3C-SiC, cadmium-on-carbon substitution, charge state +1, 3 unpaired electrons, free-carrier scattering neglected, defect concentration 1 × 10²⁰ cm⁻³ by HSE06 (partly with r2SCAN force constants) + T-matrix and Boltzmann transport (remark: the same calculation in r2SCAN missed its lab check on dopants that give free carriers; leaves out scattering by the defect's spin or reorientation; from a small supercell, whose images affect the defect strongly) => average phonon-defect scattering rate at 2 THz due to the mass difference only 1.1 ns⁻¹, average phonon-defect scattering rate at 3 THz due to the mass difference only 8.6 ns⁻¹, average phonon-defect scattering rate at 4 THz due to the mass difference only 61 ns⁻¹, average phonon-defect scattering rate at 6 THz due to the mass difference only 330 ns⁻¹, average phonon-defect scattering rate at 8 THz due to the mass difference only 86 ns⁻¹, average phonon-defect scattering rate at 12 THz due to the mass difference only 71 ns⁻¹
ZnO, vanadium-on-zinc substitution, q = +3, defect density 1×10²⁰ cm⁻³, without phonon-carrier scattering by HSE06 (partly with r2SCAN force constants) + T-matrix and Boltzmann transport (remark: the same calculation in r2SCAN missed its lab check on dopants that give free carriers; the longest shear waves are probably too slow) => average phonon-defect scattering rate at 0.5 THz due to the mass difference only 0.00053 ns⁻¹, average phonon-defect scattering rate at 1 THz due to the mass difference only 0.0079 ns⁻¹
α-Al2O3 [R-3c, no. 167], antimony-on-aluminum substitution, q = +2, defect density 1×10²⁰ cm⁻³, without phonon-carrier scattering by r2SCAN + T-matrix and Boltzmann transport (remark: this method missed its lab check on dopants that give free carriers) => average phonon-defect scattering rate at 2 THz due to the mass difference only 1.2 ns⁻¹, average phonon-defect scattering rate at 3 THz due to the mass difference only 11 ns⁻¹, average phonon-defect scattering rate at 4 THz due to the mass difference only 100 ns⁻¹, average phonon-defect scattering rate at 6 THz due to the mass difference only 150 ns⁻¹, average phonon-defect scattering rate at 8 THz due to the mass difference only 78 ns⁻¹, average phonon-defect scattering rate at 12 THz due to the mass difference only 43 ns⁻¹
cubic In2O3, niobium-on-indium substitution, C2 site of the In sublattice, net charge +2, 1x10^20 defects per cm^3, ignoring scattering by free electrons and holes by HSE06 (partly with r2SCAN force constants) + T-matrix and Boltzmann transport (remark: the same calculation in r2SCAN missed its lab check on dopants that give free carriers) => average phonon-defect scattering rate at 0.5 THz due to the mass difference only 0.00053 ns⁻¹, average phonon-defect scattering rate at 1 THz due to the mass difference only 0.0085 ns⁻¹, average phonon-defect scattering rate at 1.5 THz due to the mass difference only 0.044 ns⁻¹, average phonon-defect scattering rate at 2 THz due to the mass difference only 0.15 ns⁻¹, average phonon-defect scattering rate at 3 THz due to the mass difference only 1.1 ns⁻¹, average phonon-defect scattering rate at 4 THz due to the mass difference only 4.6 ns⁻¹
β-Si3N4 [P63/m], Ti on Si's site, neutral, 1e20 defects/cm³ by HSE06 (partly with r2SCAN force constants) + T-matrix and Boltzmann transport (remark: the same calculation in r2SCAN missed its lab check; this method makes the pure crystal's conductivity far too high) => average phonon-defect scattering rate at 2 THz due to the mass difference only 0.067 ns⁻¹, average phonon-defect scattering rate at 3 THz due to the mass difference only 0.50 ns⁻¹, average phonon-defect scattering rate at 4 THz due to the mass difference only 1.4 ns⁻¹, average phonon-defect scattering rate at 6 THz due to the mass difference only 12 ns⁻¹, average phonon-defect scattering rate at 8 THz due to the mass difference only 27 ns⁻¹, average phonon-defect scattering rate at 12 THz due to the mass difference only 23 ns⁻¹
GaP, lanthanum-on-gallium substitution, neutral charge state, defect density 1×10²⁰ cm⁻³ by r2SCAN + T-matrix and Boltzmann transport (remark: this method missed its lab check; rough, as an atom is too loosely held to be harmonic) => average phonon-defect scattering rate at 0.5 THz due to the mass difference only 0.0094 ns⁻¹, average phonon-defect scattering rate at 1 THz due to the mass difference only 0.19 ns⁻¹, average phonon-defect scattering rate at 1.5 THz due to the mass difference only 1.7 ns⁻¹, average phonon-defect scattering rate at 2 THz due to the mass difference only 15 ns⁻¹, average phonon-defect scattering rate at 3 THz due to the mass difference only 39 ns⁻¹
zinc-blende GeSi [F-43m], P on Si's site, ordered model, charge +1, no free-carrier scattering, 1e20 defects/cm³ by r2SCAN + T-matrix and Boltzmann transport (remark: this method missed its lab check on dopants that give free carriers; the real, disordered material conducts heat much less well) => average phonon-defect scattering rate at 0.5 THz due to the mass difference only 1.5e-05 ns⁻¹, average phonon-defect scattering rate at 1 THz due to the mass difference only 0.00026 ns⁻¹, average phonon-defect scattering rate at 1.5 THz due to the mass difference only 0.0015 ns⁻¹, average phonon-defect scattering rate at 2 THz due to the mass difference only 0.0062 ns⁻¹, average phonon-defect scattering rate at 3 THz due to the mass difference only 0.077 ns⁻¹, average phonon-defect scattering rate at 4 THz due to the mass difference only 0.080 ns⁻¹
AlAs, carbon-on-aluminum substitution, q = +1, defect density 1×10²⁰ cm⁻³, without phonon-carrier scattering by r2SCAN + T-matrix and Boltzmann transport (remark: this method missed its lab check on dopants that give free carriers) => average phonon-defect scattering rate at 0.5 THz due to the mass difference only 0.00062 ns⁻¹, average phonon-defect scattering rate at 1 THz due to the mass difference only 0.011 ns⁻¹, average phonon-defect scattering rate at 1.5 THz due to the mass difference only 0.062 ns⁻¹, average phonon-defect scattering rate at 2 THz due to the mass difference only 0.26 ns⁻¹, average phonon-defect scattering rate at 3 THz due to the mass difference only 2.6 ns⁻¹, average phonon-defect scattering rate at 4 THz due to the mass difference only 3.7 ns⁻¹
GaAs, erbium-on-gallium substitution, neutral charge state, defect density 1×10²⁰ cm⁻³ by r2SCAN + T-matrix and Boltzmann transport (remark: this method missed its lab check) => average phonon-defect scattering rate at 0.5 THz due to the mass difference only 0.023 ns⁻¹, average phonon-defect scattering rate at 1 THz due to the mass difference only 0.59 ns⁻¹, average phonon-defect scattering rate at 1.5 THz due to the mass difference only 9.5 ns⁻¹, average phonon-defect scattering rate at 2 THz due to the mass difference only 54 ns⁻¹, average phonon-defect scattering rate at 3 THz due to the mass difference only 20 ns⁻¹, average phonon-defect scattering rate at 4 THz due to the mass difference only 6.4 ns⁻¹
beta-Ga2O3 [C2/m], N on O's site, threefold (two tetrahedral Ga neighbors) O site, neutral, 1 unpaired electron, 1e20 defects/cm³ by PBEsol (partly with r2SCAN force constants) + T-matrix and Boltzmann transport (remark: the same calculation in r2SCAN missed its lab check; leaves out scattering by the defect's spin or reorientation; the longest shear waves are probably too slow) => average phonon-defect scattering rate at 1 THz due to the mass difference only 6.8e-05 ns⁻¹
wurtzite AlN [P63mc], Ca on Al's site, charge -1, no free-carrier scattering, 1e20 defects/cm³ by PBEsol (partly with r2SCAN force constants) + T-matrix and Boltzmann transport (remark: the same calculation in r2SCAN missed its lab check on dopants that give free carriers) => average phonon-defect scattering rate at 2 THz due to the mass difference only 0.033 ns⁻¹, average phonon-defect scattering rate at 3 THz due to the mass difference only 0.19 ns⁻¹, average phonon-defect scattering rate at 4 THz due to the mass difference only 0.72 ns⁻¹, average phonon-defect scattering rate at 6 THz due to the mass difference only 8.3 ns⁻¹, average phonon-defect scattering rate at 8 THz due to the mass difference only 19 ns⁻¹, average phonon-defect scattering rate at 12 THz due to the mass difference only 17 ns⁻¹
BN [F-43m, no. 216], tungsten-on-boron substitution, charge state +1, 2 unpaired electrons, free-carrier scattering neglected, defect concentration 1 × 10²⁰ cm⁻³ by r2SCAN + T-matrix and Boltzmann transport (remark: this method missed its lab check on dopants that give free carriers; leaves out scattering by the defect's spin or reorientation) => average phonon-defect scattering rate at 3 THz due to the mass difference only 9.4 ns⁻¹, average phonon-defect scattering rate at 4 THz due to the mass difference only 83 ns⁻¹, average phonon-defect scattering rate at 6 THz due to the mass difference only 550 ns⁻¹, average phonon-defect scattering rate at 8 THz due to the mass difference only 110 ns⁻¹, average phonon-defect scattering rate at 12 THz due to the mass difference only 54 ns⁻¹, average phonon-defect scattering rate at 16 THz due to the mass difference only 54 ns⁻¹